Computed values

Crystal & Case & Functional & Result \\
\hline
reactant complex of the gas-phase addition Mo((CH3)3CN)2(N(CH3)2)2 + N2H4 → Mo((CH3)3CNH)((CH3)3CN)(N(CH3)2)2(NH2NH) & spin multiplicity 1 & ωB97X-D3(BJ) & hydrogen–nitrogen distance for the bond that the reaction cleaves 1.02 angstrom; Mayer bond index of the H-N bond that the reaction cleaves 0.96; r(Mo–N) for the bond made in the reaction 3.85 angstrom; MBO of the Mo–N bond that forms in the reaction 0.05; r(H–N) for the bond made in the reaction 2.54 angstrom; MBO of the H–N bond that forms in the reaction 0.00 \\
transition state of the gas-phase protolysis Nb(N(CH3)2)5 + CH3OH → Nb(N(CH3)2)4(CH3O) + HN(CH3)2 & singlet-state reaction & ωB97X-D3(BJ) & incipient H–N bond distance 1.40 angstrom; forming-bond H-N Mayer BO 0.30 \\
the product complex of the gas-phase protolysis Ti(N(CH3)2)3Cp + HCOOH → Ti(N(CH3)2)2(HCOO)Cp + HN(CH3)2 & singlet & ωB97X-D3(BJ) & r(H–N) for the bond made in the reaction 1.02 angstrom; MBO of the H–N bond that forms in the reaction 0.94 \\
transition state of the gas-phase reaction MoCp2 + Si(NH2)(OSiH3)3 → MoH(NHSi(OSiH3)3)Cp2 & triplet path; second reactant: a molecular model of an amino group on oxide; surface modeled: silicon oxynitride & ωB97X-D3(BJ) & length of the H-N bond being cleaved 1.39 angstrom; Mayer bond index of the breaking H···N bond 0.30; incipient Mo–H bond distance 1.72 angstrom; forming-bond Mo-H Mayer BO 0.59; incipient Mo–N bond distance 2.17 angstrom; forming-bond Mo-N Mayer BO 0.38 \\
the reactant complex of the gas-phase protolysis Cu(iPr-amd) + H2O2 → Cu(OOH) + HiPr-amd & singlet; HiPr-amd: N,N'-diisopropylacetamidine, iPr-amd: N,N'-diisopropylacetamidinate & ωB97X-D3(BJ) & r(H–N) for the bond made in the reaction 1.60 angstrom; MBO of the H–N bond that forms in the reaction 0.22 \\